{"formula": "TaN(001)/a-HfO2/TaN(001) (+4.8 O/nm²)", "case": "Ta atom (bonded to 1 H at 1.88 Å, 1 O at 2.06 Å and 5 N at 2.11 to 2.40 Å; bonded to the added H; 0.4 Å outside the electrode's outer plane) at H on O's site (1.9 Å into the amorphous HfO2 from the electrode's outer plane) in a stack", "xc": "PBEsol ΔSCF on r2SCAN geometries", "remark": "atoms' shifts narrowly missed their lab check; one small model of the interface; the stack has a lower, rebuilt form; includes a wider rearrangement of the stack; atoms move off their sites", "difference of the Ta 4f binding energy from that of gaseous TaF5 (the solid's counted from the Fermi level, and the gas's from the vacuum level) [eV]": -10.85, "core-level Ta 4f binding-energy shift (relative to the mean line inside the electrode without the defect) [eV]": 0.54, "initial-state part of the Ta 4f shift (relative to the mean line inside the electrode without the defect) [eV]": 0.52, "final-state (screening) part of the Ta 4f shift (relative to the mean line inside the electrode without the defect) [eV]": 0.02}